Calculated properties

interstitial H in amorphous In-Mg oxide (In:Mg = 5:1), charge +1, as a hydroxyl whose O is bonded to In at 2.16 Å, In at 2.28 Å, Mg at 2.35 Å, with the next O 2.03 Å from H; DFT-r2SCAN (remark: a learned potential made the glass; this method's wavenumbers just missed their lab check); ω(O-H), harmonic stretch 3440 cm⁻¹; O–H bond distance 0.982 Å; q_Bader(H) 0.61 e
extra H atom placed interstitially in amorphous In-Ga-Sn-Zn oxide with In:Ga:Sn:Zn = 2:1:1:2, charge -1, hydroxyl O bonded to Zn at 2.02 and 2.06 Å and In at 2.23 Å, next O at 2.06 Å from H; DFT-r2SCAN (remark: a learned potential made the glass; this method's wavenumbers just missed their lab check); ω(O-H), harmonic stretch 3614 cm⁻¹; O–H bond distance 0.973 Å; q_Bader(H) 0.59 e
interstitial H in amorphous In-Ga-Mg oxide (In:Ga:Mg = 1:1:1), charge +1, as a hydroxyl whose O is bonded to Mg at 2.00 Å, Mg at 2.00 Å, In at 2.22 Å, with the next O 1.85 Å from H; DFT-r2SCAN (remark: a learned potential made the glass; this method's wavenumbers just missed their lab check); ω(O-H), harmonic stretch 3486 cm⁻¹; O–H bond distance 0.975 Å; q_Bader(H) 0.58 e
hydrogen interstitial defect in a-In-Hf-O, In/Hf = 5/1, charge +1, hydroxyl O bonded to In at 2.22 and 2.40 Å and Hf at 2.43 Å, next O at 1.82 Å from H; DFT-r2SCAN (remark: a learned potential made the glass; this method's wavenumbers just missed their lab check); ω(O-H), harmonic stretch 3364 cm⁻¹; O–H bond distance 0.985 Å; q_Bader(H) 0.60 e
interstitial H in amorphous SnO2, charge +1, as a hydroxyl whose O is bonded to Sn at 2.08 Å, Sn at 2.16 Å, with the next O 2.01 Å from H; DFT-r2SCAN (remark: a learned potential made the glass; this method's wavenumbers just missed their lab check); ω(O-H), harmonic stretch 3557 cm⁻¹; O–H bond distance 0.976 Å; q_Bader(H) 0.62 e
hydrogen interstitial (H_i) in a-In-Hf-Zn-O with In:Hf:Zn = 3:1:2, in charge state -1, bonded as H–O(In)3 with O–In distances 2.24, 2.30, 2.32 Å, next O 1.94 Å from H; DFT-r2SCAN (remark: a learned potential made the glass; this method's wavenumbers just missed their lab check); ω(O-H), harmonic stretch 3331 cm⁻¹; O–H bond distance 0.987 Å; q_Bader(H) 0.60 e
hydrogen interstitial (H_i) in a-Al-Sn-Zn-O with Al:Sn:Zn = 1:2:4, in charge state +1, bonded as H–O(Zn)3 with O–Zn distances 2.02, 2.07, 2.11 Å, next O 1.59 Å from H; DFT-r2SCAN (remark: a learned potential made the glass; this method's wavenumbers just missed their lab check); ω(O-H), harmonic stretch 2984 cm⁻¹; O–H bond distance 1.002 Å; q_Bader(H) 0.62 e
interstitial H in amorphous In-Ga-Sn oxide (In:Ga:Sn = 4:1:1), charge +1, as a hydroxyl whose O is bonded to In at 2.22 Å, In at 2.25 Å, In at 2.37 Å, with the next O 2.08 Å from H; DFT-r2SCAN (remark: a learned potential made the glass; this method's wavenumbers just missed their lab check); ω(O-H), harmonic stretch 3534 cm⁻¹; O–H bond distance 0.978 Å; q_Bader(H) 0.62 e
interstitial H in amorphous In2O3 (in cells of 150 atoms), in charge state -1, bonded as H–O(In)3 with O–In distances 2.23, 2.27, 2.31 Å, next O 1.97 Å from H; DFT-r2SCAN (remark: a learned potential made the glass; this method's wavenumbers just missed their lab check); ω(O-H), harmonic stretch 3605 cm⁻¹; O–H bond distance 0.970 Å; q_Bader(H) 0.57 e